the In-doped a-Ti₀.₅₀(Si,Ge)0.50/Si₀.₅Ge₀.₅ contact (sample 7, dopant on Ge site 3 in plane 1, with 2 Ge and 2 Si neighbors) was studied in r2SCAN (VASP, relaxed, spin orbit: False), where its energy of segregation from the bulk equals -1.12 eV, its electron Schottky barrier shift ΔφBn equals 0.385 eV and its ΔV (doped − undoped) equals 4.86 Å3.